Simulation summary

PBE0 predicts that BaHfF₆ [R3̄] has a heat of formation of -4.04 eV atom⁻¹.
PBE gives BaBi2S4 [Cmc21] a heat of formation of -0.90 eV atom⁻¹.
r2SCAN gives Sr₃CaV₄O₁₂ [I4/mmm] a heat of formation of -3.02 eV atom⁻¹.
r²SCAN+U gives MnTiO3 [R3c] a heat of formation of -2.80 eV atom⁻¹. As measured, MnTiO3 (R-3) has a formation enthalpy of -1358.5 kJ/mol (298 K).
r2SCAN gives CsPbF3 [R3c] a heat of formation of -2.71 eV atom⁻¹.
r²SCAN+D4 predicts that Ag₂BiTeI₃ [Cm] has a heat of formation of -0.29 eV atom⁻¹.
r²SCAN+rVV10 predicts that TlPb₂Br₅ [I4/mcm] has a heat of formation of -1.05 eV atom⁻¹.
r2SCAN predicts that DyTaRh₆ [Fm3̄m] has a heat of formation of -0.59 eV atom⁻¹.
r2SCAN gives Ti₃Hg₂Cd₃B₄ [P6̄m2] a heat of formation of -0.55 eV atom⁻¹.
r2SCAN gives NdHO [P6̄2m] a heat of formation of -2.38 eV atom⁻¹.
r2SCAN predicts that Ba₃Rh(CN)₃ [P6₃/m] has a heat of formation of -0.74 eV atom⁻¹.
HSE06 predicts that CaTaF₇ [Imm2] has a heat of formation of -3.65 eV atom⁻¹.